Computed values

Ag1 La1 Zn2 (Fm-3m); TM (remark: doubtful: it includes the strain energy of another functional's geometry); E_form -0.2 eV/atom
As2 B1 Ga1 (P3m1); SCAN (remark: doubtful: it includes the strain energy of another functional's geometry); E_form 0.0 eV/atom